Simulation summary

Si(100)-(2×1), with one H on each dimer atom, after adding 5.1 HF per nm², one impact of a neutral 25 eV Ar atom, polar angle 0°, aim 0.1 Å from highest Si, trajectory clearing an H at 1.0 Å above the top by 1.17 Å and an H at 0.5 Å above the top by 1.29 Å, T_slab = 0 K | PBEsol on r2SCAN geometries (remark: not checked against measurements; a longer run might end differently; one trajectory, not a mean) | E(relaxed slab) + E(departed species at rest) − E(initial slab) − E(free projectile): 2.61 eV
α-quartz SiO2(0001) (9.7 geminal silanols per nm²) with 6.3 OH per nm² replaced by F, one impact of a neutral 50 eV Ar atom, incident along the normal, aimed at a point 0.1 Å from the highest Si atom, on a line that passes 1.10 Å from F 0.1 Å above the top and 1.50 Å from O 0.4 Å below the top, slab at 0 K | DFT (r2SCAN) (remark: not checked against measurements; one trajectory, not a mean) | E(relaxed slab) + E(departed species at rest) − E(initial slab) − E(free projectile): 6.94 eV